O3 Pb1 Zn2 (space group Immm) by GGA-PBEsol (remark: doubtful) → directionally averaged hole effective mass (harmonic mean) 0.898 m_e
F6 Mo1 (space group Im-3m), at 6 GPa by HSE06+D3 → calculated direct band gap 6.198 eV, elastic stiffness coefficient c11 150.2 GPa, elastic stiffness coefficient c12 11.22 GPa, elastic stiffness coefficient c44 -10.27 GPa